First-principles data

Formula  Space group  System  Functional  Remark  Result
Cu4AsTe5  Pmmn  -  a learned potential, on a structure that the potential relaxed and DFT didn't  -  mean atomic volume of the structure optimised with a machine-learned potential and not with DFT 22.68 Å3/atom; E_f (MLIP energy and geometry, not DFT-relaxed) 0.073 eV per atom; MLP-predicted formation energy with respect to competing phases for a structure relaxed by the MLP only, without DFT 155 meV/atom
Fe4Ge(BO3)4(SO4)2  P-3  -  r2SCAN+U+rVV10  -  largest local moment 3.94 μB; magnetic polarization J 0.00 T; lowest energy among non-FM spin configurations, referenced to FM -60 meV per magnetic atom
NaAu2  Fd-3m  (100) surface  DFT (r2SCAN)  -  E_surf 0.76 J/m2
YGe  I41/amd  -  DFT (r2SCAN)  the magnetic order is undecided  largest local moment 0.06 μB; magnetic polarization J 0.04 T; magnitude of the spin polarization at the Fermi level 21 %; lowest energy among non-FM spin configurations, referenced to FM 2 meV per magnetic atom
Cr2Li4O10Si3  C2/c, #15  -  r2SCAN+U  -  computed minimum direct band gap 2.50 eV
cesium scandium titanium sulfide (CsSc13Ti6S32)  P2/m, #10  -  r2SCAN+rVV10  -  enthalpy of formation -1.92 eV per atom
Zn8Ga3CrO8N4  P1  -  DFT (r2SCAN)  -  net magnetization 0.00 μB/atom
CdSe3I2  P-1  (001) surface  DFT (r2SCAN)  -  E_surf 0.02 J/m2
Th-Mg-Cu compound ThMgCu4  F-43m, #216  -  DFT (r2SCAN)  -  mass density 8.75 g/cm³; cohesive energy 4.02 eV per atom; density of states at the Fermi energy 0.304 per eV per atom
Ni4Pd4ScSn8Zr7  Imm2, #44  neutral v_Sn defect  DFT (r2SCAN)  -  change in net spin moment caused by a single vacancy 0.00 μB
Ti-Nb-W-Pb compound TiNbWPb  P4/nmm, #129  -  DFT (r2SCAN)  -  mass density 10.92 g/cm³; cohesive energy 5.47 eV per atom; density of states at the Fermi energy 0.714 per eV per atom
hafnium gallium germanide (Hf4GaGe)  I422, #97  (101)-oriented surface  DFT (r2SCAN)  -  E_surf 2.08 J/m2
Ba2NaS4SiSr2  I-4, #82  -  DFT (r2SCAN)  -  net magnetization 0.00 μB/atom
Mg3Zn8GaTe12  P1  (1-10) surface  DFT (r2SCAN)  -  E_surf 0.29 J/m2
Bi10MnTe7  P-3m1  -  r2SCAN+rVV10  -  mean atomic volume 33.9 Å3/atom
vanadium sulfide (V17S32)  P1, #1  -  DFT (r2SCAN)  -  mass density 3.52 g/cm³; energy above the lowest-energy combination of other phases 26 meV/atom; cohesive energy 4.61 eV per atom